When interstitial Al in 1T-HfS2 (space group P-3m1) (in the growth that favours it most, with chemical potentials relative to the elements of -0.38 eV for Al) is calculated with r2SCAN+rVV10 with HSE06 band edges + a hydrogenic model with r2SCAN's band mass (remark: a lower state may be missing; not checked against measurements), the formation energy with Fermi level at valence band top (charge +2) is -2.09 eV, the formation energy with Fermi level at valence band top (charge +1) is -0.33 eV and the formation energy with Fermi level at valence band top (charge 0) is 1.50 eV.

We ran r2SCAN with HSE06 band edges on a lithium interstitial ($\mathrm{Li_{i}}$) in beta-trisilicon tetranitride (at the chemical-potential limit giving the lowest formation energy, Δμ(Li) = -1.2 eV (elemental reference)) (remark: a lower state may be missing; not checked against measurements) and found that its formation energy with Fermi level at valence band top (charge +1) is -1.80 eV and its formation energy with Fermi level in mid gap is 1.09 eV.

When interstitial Al in zinc-blende GaP (space group F-43m) (in the growth that favours it most, with chemical potentials relative to the elements of -0.44 eV for Al) is calculated with r2SCAN with HSE06 band edges (remark: a lower state may be missing; the defect may not keep this charge in a larger cell; not checked against measurements), the formation energy with Fermi level at valence band top (charge -2) is 9.57 eV.

We ran r2SCAN+rVV10 with HSE06 band edges on a phosphorus substitutional on indium (PIn) in zinc-blende indium(III) antimonide (space group F-43m) (best-case growth conditions for incorporation, μ_P = -0.3 eV and μ_In = -0.41 eV with the elemental standard states as zero) (remark: an unsure finite-size correction; a lower state may be missing; not checked against measurements) and found that its formation energy with Fermi level at valence band top (charge +2) is 1.56 eV, its formation energy with Fermi level at valence band top (charge +1) is 1.67 eV and its formation energy with Fermi level in mid gap is 1.85 eV.

When a ruthenium interstitial ($\mathrm{Ru_{i}}$) in m-hafnium dioxide (at the chemical-potential limit giving the lowest formation energy, Δμ(Ru) = 0 eV (elemental reference)) is calculated with r2SCAN with HSE06 band edges (remark: a lower state may be missing; not checked against measurements), the formation energy with Fermi level at valence band top (charge +2) is -1.18 eV, the formation energy with Fermi level at valence band top (charge +1) is 1.47 eV, the formation energy with Fermi level at valence band top (charge 0) is 5.19 eV, the formation energy with Fermi level at valence band top (charge -1) is 10.05 eV, the formation energy with Fermi level at valence band top (charge -2) is 14.60 eV and the formation energy with Fermi level in mid gap is 4.31 eV.

We ran r2SCAN with HSE06 band edges on a lithium interstitial ($\mathrm{Li_{i}}$) in B-tantalum(V) oxide (at the chemical-potential limit giving the lowest formation energy, Δμ(Li) = -1.94 eV (elemental reference)) (remark: a lower state may be missing; not checked against measurements) and found that its formation energy with Fermi level at valence band top (charge +1) is -3.71 eV and its formation energy with Fermi level in mid gap is -1.34 eV.

When a copper interstitial ($\mathrm{Cu_{i}}$) in GeAsSe (space group Pnna) (at the chemical-potential limit giving the lowest formation energy, Δμ(Cu) = -0.12 eV (elemental reference)) is calculated with r2SCAN+rVV10 with HSE06 band edges (remark: a lower state may be missing; the defect may not keep this charge in a larger cell; not checked against measurements), the formation energy with Fermi level at valence band top (charge +3) is 0.24 eV and the formation energy with Fermi level at valence band top (charge +2) is -0.28 eV.

When an oxygen substitutional on selenium (OSe) in zinc-blende ZnSe (best-case growth conditions for incorporation, μ_O = -1.58 eV and μ_Se = 0 eV with the elemental standard states as zero) is calculated with r2SCAN with HSE06 band edges (remark: not checked against measurements), the formation energy with Fermi level at valence band top (charge 0) is 1.11 eV, the formation energy with Fermi level at valence band top (charge -1) is 3.76 eV and the formation energy with Fermi level in mid gap is 1.11 eV.

When a chlorine interstitial ($\mathrm{Cl_{i}}$) in diamond cubic elemental silicon (at the chemical-potential limit giving the lowest formation energy, Δμ(Cl) = -1.8 eV (elemental reference)) is calculated with r2SCAN with HSE06 band edges + a hydrogenic model with r2SCAN's band mass (remark: a lower state may be missing; not checked against measurements), the formation energy with Fermi level at valence band top (charge 0) is 4.43 eV.

We ran r2SCAN with HSE06 band edges on a nickel interstitial ($\mathrm{Ni_{i}}$) in orthorhombic tritantalum pentanitride (at the chemical-potential limit giving the lowest formation energy, Δμ(Ni) = 0 eV (elemental reference)) (remark: a lower state may be missing; not checked against measurements) and found that its formation energy with Fermi level at valence band top (charge +4) is -2.22 eV, its formation energy with Fermi level at valence band top (charge +3) is -2.21 eV, its formation energy with Fermi level at valence band top (charge +2) is -1.77 eV, its formation energy with Fermi level at valence band top (charge +1) is -0.75 eV, its formation energy with Fermi level at valence band top (charge 0) is 0.99 eV and its formation energy with Fermi level in mid gap is 0.38 eV.

We ran r2SCAN+rVV10 with HSE06 band edges on a copper interstitial ($\mathrm{Cu_{i}}$) in t-tellurium (at the chemical-potential limit giving the lowest formation energy, Δμ(Cu) = -0.14 eV (elemental reference)) (remark: an unsure finite-size correction; a lower state may be missing; not checked against measurements) and found that its formation energy with Fermi level at valence band top (charge +1) is 0.49 eV, its formation energy with Fermi level at valence band top (charge -1) is 2.01 eV and its formation energy with Fermi level in mid gap is 0.80 eV.

We ran r2SCAN with HSE06 band edges on a germanium substitutional on magnesium (GeMg) in normal spinel magnesium aluminum oxide (best-case growth conditions for incorporation, μ_Ge = 0 eV and μ_Mg = -3.47 eV with the elemental standard states as zero) (remark: not checked against measurements) and found that its formation energy with Fermi level at valence band top (charge +2) is -6.52 eV, its formation energy with Fermi level at valence band top (charge +1) is -1.91 eV, its formation energy with Fermi level at valence band top (charge 0) is 2.52 eV and its formation energy with Fermi level in mid gap is 0.66 eV.

We ran r2SCAN with HSE06 band edges on a palladium substitutional on titanium (PdTi) in rutile titania (space group P4$_2$/mnm) (best-case growth conditions for incorporation, μ_Pd = -0.08 eV and μ_Ti = -7.76 eV with the elemental standard states as zero) (remark: not checked against measurements) and found that its formation energy with Fermi level at valence band top (charge 0) is 1.08 eV, its formation energy with Fermi level at valence band top (charge -1) is 3.09 eV, its formation energy with Fermi level at valence band top (charge -2) is 5.30 eV and its formation energy with Fermi level in mid gap is 1.08 eV.

When a silver substitutional on silicon (AgSi) in α-quartz silicon dioxide (each chemical potential set to the energy per atom of the pure element) is calculated with HSE06 (remark: not checked against measurements), the formation energy with Fermi level at valence band top (charge -3) is 27.09 eV.

When a carbon interstitial ($\mathrm{C_{i}}$) in Al$_7$BN$_8$ (space group Cm) (ordered alloy, under the most favorable growth conditions for the defect, Δμ_C = 0 eV relative to the elemental phase) is calculated with r2SCAN with HSE06 band edges (remark: a lower state may be missing; not checked against measurements), the formation energy with Fermi level at valence band top (charge +2) is -1.05 eV, the formation energy with Fermi level at valence band top (charge +1) is 1.61 eV, the formation energy with Fermi level at valence band top (charge 0) is 4.16 eV, the formation energy with Fermi level at valence band top (charge -1) is 7.70 eV, the formation energy with Fermi level at valence band top (charge -2) is 11.60 eV and the formation energy with Fermi level in mid gap is 4.03 eV.

When a copper substitutional on molybdenum (CuMo) in 3R-molybdenum(IV) sulfide (space group R3m) (best-case growth conditions for incorporation, μ_Cu = -0.49 eV and μ_Mo = -2.82 eV with the elemental standard states as zero) is calculated with r2SCAN+rVV10 with HSE06 band edges (remark: an unsure finite-size correction; not checked against measurements), the formation energy with Fermi level at valence band top (charge -3) is 6.83 eV and the formation energy with Fermi level at valence band top (charge -4) is 8.63 eV.

We ran r2SCAN+rVV10 with HSE06 band edges + a hydrogenic model with r2SCAN's band mass on a sodium interstitial ($\mathrm{Na_{i}}$) in cubic indium(III) phosphide (space group F-43m) (at the chemical-potential limit giving the lowest formation energy, Δμ(Na) = -0.6 eV (elemental reference)) (remark: a lower state may be missing; not checked against measurements) and found that its formation energy with Fermi level at valence band top (charge 0) is 1.22 eV.

We ran r2SCAN with HSE06 band edges + a hydrogenic model with r2SCAN's band mass on a magnesium interstitial ($\mathrm{Mg_{i}}$) in rutile stannic oxide (space group P4$_2$/mnm) (at the chemical-potential limit giving the lowest formation energy, Δμ(Mg) = -3.18 eV (elemental reference)) (remark: a lower state may be missing; not checked against measurements) and found that its formation energy with Fermi level at valence band top (charge +1) is -0.74 eV and its formation energy with Fermi level at valence band top (charge 0) is 2.09 eV.

When S on O's site in ferroelectric LiNbO3 (space group R3c) (in the growth that favours it most, with chemical potentials relative to the elements of -0.02 eV for S and -2.63 eV for O) is calculated with r2SCAN with HSE06 band edges (remark: an unsure finite-size correction; not checked against measurements), the formation energy with Fermi level at valence band top (charge +6) is -13.13 eV and the formation energy with Fermi level at valence band top (charge +5) is -9.80 eV.

When a ruthenium substitutional on gallium (RuGa) in zinc-blende gallium(III) arsenide (space group F-43m) (best-case growth conditions for incorporation, μ_Ru = -0.43 eV and μ_Ga = -0.45 eV with the elemental standard states as zero) is calculated with r2SCAN with HSE06 band edges (remark: not checked against measurements), the formation energy with Fermi level at valence band top (charge +1) is 1.57 eV, the formation energy with Fermi level at valence band top (charge 0) is 2.23 eV and the formation energy with Fermi level in mid gap is 2.23 eV.

When a molybdenum interstitial ($\mathrm{Mo_{i}}$) in ceria (cerium(IV) oxide) (at the chemical-potential limit giving the lowest formation energy, Δμ(Mo) = -0.04 eV (elemental reference)) is calculated with r2SCAN with HSE06 band edges (remark: a lower state may be missing; an unsure finite-size correction; not checked against measurements), the formation energy with Fermi level at valence band top (charge +6) is -10.17 eV, the formation energy with Fermi level at valence band top (charge +5) is -8.94 eV and the formation energy with Fermi level at valence band top (charge +4) is -7.92 eV.

When As on Al's site in YAl3N4 (space group Cm) (an ordered alloy, on the 2a site with 4 N neighbours at a mean 1.96 Å, with the pure elements as reservoirs) is calculated with HSE06 (remark: not checked against measurements), the formation energy with Fermi level at valence band top (charge -4) is 17.19 eV.

When a silicon substitutional on antimony (SiSb) in rhombohedral antimony tritelluride (space group R-3m) (best-case growth conditions for incorporation, μ_Si = -0.02 eV and μ_Sb = 0 eV with the elemental standard states as zero) is calculated with r2SCAN+rVV10 with HSE06 band edges + a hydrogenic model with r2SCAN's band mass (remark: an unsure finite-size correction; not checked against measurements), the formation energy with Fermi level at valence band top (charge 0) is 0.85 eV.

When B on As's site in zinc-blende AlAs (space group F-43m) (in the growth that favours it most, with chemical potentials relative to the elements of -0.09 eV for B and -1.25 eV for As) is calculated with r2SCAN with HSE06 band edges + a polaron self-interaction correction (remark: not checked against measurements), the formation energy with Fermi level at valence band top (charge -1) is 3.35 eV.